formula  symmetry  case  method  remark  result
Ga3AlN4  Amm2, No. 38  uniaxial strain ε = -1.5% along [001]  PET-OMat-S (machine-learned potential)  -  energy relative to the unstrained structure 1.435 meV/atom; uniaxial stress σ (positive in tension) -2.605 GPa
In4AlAs4Sb  R3m  +0.75% shear strain between [1-100] and [11-20]  PET-MAD-S 1.6+D3(BJ) (machine-learned potential)  without LO-TO splitting  maximum zone-center phonon frequency (no LO-TO splitting) 360 cm-1
W3MoSi8  P4/mmm, No. 123  -  DFT-r2SCAN  -  basal-plane resistivity due to electron-phonon scattering at room temperature 14.14 μΩ-cm; phonon-induced electrical resistivity in the c direction at room temperature 10.11 μΩ-cm; electron-phonon mass enhancement parameter λ 0.085; electron mean free path λ (300 K) 44.99 nm
Si6GeCSn4  C2, No. 5  (001) biaxial strain, ε_∥ = +2.4%, ε_⊥ = 0  PET-MAD-S 1.6 (machine-learned potential)  -  frequency of the lowest Γ-point optical mode (negative values denote imaginary frequencies) 80.83 cm-1
YNaSe2  P-3m1, No. 164  -  DFT-HSE06  -  theoretical minimum direct band gap 3.561 eV
Cr2FeAl  Pmmm  -2.4% biaxial strain in the (001) plane  PET-OMat-S (machine-learned potential)  -  energy relative to the unstrained structure 12.08 meV/atom; mean biaxial stress (tension positive) -7.340 GPa
CuSiO3  Pmma  -1% biaxial strain in the (001) plane  PBEsol+SOC  not the ground state  net magnetic moment μ 0.20 Bohr magnetons per atom
Mo3S2Se4  P-3m1, No. 164  -  r²SCAN+rVV10  -  frequency of the lowest Γ-point optical mode (negative values denote imaginary frequencies) 18.64 cm-1
CsLaTl2I6  R3, No. 146  -  DFT-r2SCAN  -  E_form -1.50 eV/atom
Mo4VRu  P4/mmm, No. 123  -  DFT-PBEsol  -  ρ_0λ within the basal plane 8.241 10⁻¹⁶ Ω m²; ρ_0λ along c 16.30 10⁻¹⁶ Ω m²; VRH Poisson's ratio 0.327; longitudinal sound speed in the polycrystalline material 6.372 km s⁻¹; shear sound speed (polycrystalline) 3.230 km s⁻¹; Debye temperature (elastic) 440.4 K
GeSbTe3  R3m  -2.4% uniaxial strain along [1-100]  rVV10  -  density of electronic states g(E) within roughly 0.2 eV on either side of the Fermi level 0.583 states/eV per atom; energy relative to the unstrained structure 1.587 meV/atom; uniaxial stress σ (positive in tension) -0.526 GPa
Ti3PtN  Pm-3m, No. 221  -  DFT-HSE06  -  frequency of the lowest Γ-point optical mode (negative values denote imaginary frequencies) 121.5 cm-1